Formula, Case, Method, Remark, Ground-state intrinsic atomic orbital charge q_IAO of O [e]
a-Al₂O₃/β-Ga₂O₃(-201), O atom (bonded to 1 H at 0.99 Å and 2 Al at 1.79 to 1.83 Å; bonded to the added H; 3.7 Å into the amorphous Al2O3 from the interface) at interstitial H (charge +1; 4.5 Å into the amorphous Al2O3 from the interface) in a stack, HSE06, one small model of the interface; the glass has partly ordered; includes a wider rearrangement of the stack, -0.77
SiO₂ on strain-relaxed Si₀.₇₅Ge₀.₂₅(001), O atom (bonded to 2 Si at 1.62 to 1.68 Å with an angle of 116°; 3.0 Å from the defect's centre; 0.4 Å into the amorphous SiO2 from the interface) at a Ge dangling bond (backed by two Si and one Ge) (charge 0; spin moment 1 μB; 1.4 Å into the Si0.75Ge0.25 from the interface) in a stack, HSE06, one small model of the interface; the alloy is an ordered stand-in, -0.90
HfO₂/SiO₂ dielectric stack on the (001) surface of Si₀.₇₅Ge₀.₂₅ constrained in plane to the Si lattice constant, O atom (bonded to 2 Si at 1.61 to 1.64 Å with an angle of 128°; 3.8 Å from the defect's centre; 0.9 Å into the amorphous SiO2 from the Si0.75Ge0.25/SiO2 interface at the channel's upper face) at P on Si's site with added H (charge 0; 1.9 Å into the Si0.75Ge0.25 from the Si0.75Ge0.25/SiO2 interface at the channel's upper face) in a stack, HSE06, one small model of the interface; the alloy is an ordered stand-in, -0.91
HfO₂ on InGaZnO₄ (both amorphous), O atom (bonded to 1 Ga at 1.84 Å and 2 In at 2.12 to 2.17 Å; 5.5 Å from the defect's centre; 3.4 Å into the amorphous InGaZnO4 from the other interface) at an O vacancy (charge 0; 6.5 Å into the amorphous InGaZnO4 from the interface) in a stack, HSE06, one small model of the interface, -0.84
amorphous Al2O3 on amorphous InGaZnO4, "O atom (bonded to 1 H at 0.96 Å, 1 Ga at 2.07 Å, 1 In at 2.21 Å and 1 Zn at 2.29 Å; bonded to the added H; 0.9 Å into the amorphous InGaZnO4 from the interface) at an O vacancy with added H (charge +3; 0.4 Å into the amorphous InGaZnO4 from the interface) in a stack", HSE06, one small model of the interface; includes a wider rearrangement of the stack; an unsure alignment; atoms move off their sites; the passivant doesn't stay bonded at the defect, -0.79
nitrided SiO2 on the polar faces of 4H-SiC, O atom (bonded to 2 Si at 1.63 Å with an angle of 122°; 4.3 Å from the defect's centre; 3.1 Å into the amorphous SiO2 from the interface at the Si face (0001) of 4H-SiC) at an O vacancy (charge 0; 5.4 Å into the amorphous SiO2 from the interface at the C face (000-1) of 4H-SiC) in a stack, HSE06, one small model of the interface, -0.94